Calculated properties

C (space group Fd-3m, cubic), N substitutional adjacent to a vacancy, charge -2, spin 1/2, about Cs symmetry, nucleus: C with 4 C at 1.54 to 1.56 Å, 2.46 Å from the atom with the most spin, mean of 2 alike by PBEsol on HSE06 geometries -> ¹³C isotropic hyperfine parameter a_iso 23.4 MHz, anisotropic ¹³C HFC A_aniso (A∥ = A_iso + 2A_aniso) 2.75 MHz, Voronoi spin population of the atom 0.023 electrons